1. CaGa2As2 (P63/mmc), In substituting for Ga, 1 in 28: r2SCAN substitution energy 0.14 eV
2. Np2Pd2In (P4/mbm), (100) surface, 3.8 Å film: HSE06 (remark: not the ground state; doubtful: it includes the strain energy of another functional's geometry) surface energy 1.14 J/m2
3. G-phase MnAl12, Fe(Mn), 1/4 substitution: PBEsol density of states within about 0.4 eV of the Fermi level 0.304 states/eV per atom
4. K2VBr6 (Fm-3m): LDA net moment 0.11 μB/atom
5. KCdSbCl6 (P312), (11-20) surface, 10.3 Å film: PBEsol surface energy 0.16 J/m2
6. BaIrZnIn (R3m), Va(Ba)⁰, 32 atoms/cell: r2SCAN density of states within about 0.4 eV of the Fermi level 0.551 states/eV per atom
7. Sr4PbS5 (I4/m), (110) surface, 6.7 Å film: PBEsol surface energy 0.72 J/m2
8. MgRuRhSi (110) (F-43m), film thickness 12.6 Å: LDA (remark: doubtful) density of states within about 0.2 eV of the Fermi level 0.593 states/eV per atom
9. TiNi4Al5 (P4/mmm): PET-OMat-S (machine-learned potential) lowest optical phonon at the zone centre (negative if imaginary) 91.81 cm⁻¹
10. CoB (Cmcm): PET-OMat-S (machine-learned potential) bulk modulus 287 GPa
11. AgInSeTe (010) (Cc), film thickness 8.8 Å: TASK computed band gap 1.82 eV
12. ZnAs2 (Pna2_1): PBEsol onset of strong absorption (10 per μm) 1.572 eV, reflectance at 589 nm 43.73 %, refractive index at 589 nm 4.360, extinction coefficient at 589 nm 1.505, refractive index at 193 nm 1.287, extinction coefficient at 193 nm 2.522
13. Y4CoCu3 (Pmm2), Fe(Cu) (site 3 of 3), 1/12 substitution: r2SCAN density of states within about 0.4 eV of the Fermi level 0.832 states/eV per atom
14. Sn4S3Se3Te2 (Pm), Va(Sn)⁰ (next to 2 S and 4 Se), 24 atoms/cell: HISS density of states within about 0.4 eV of the Fermi level 0.034 states/eV per atom
15. MgCd3Te2Se2 (Cmm2): HSE06 bulk modulus 44 GPa
16. SrRhCoSi2 (I-4m2): HSE12s density of states within about 0.4 eV of the Fermi level 0.239 states/eV per atom